Computed values

PBE+D3(BJ) run on VHfS2Se2 in P-3m1 finished: enthalpy of formation = -1.05 eV per atom
PBEsol run on NbTiBa2Se6 in P-3m1 finished: enthalpy of formation = -1.44 eV per atom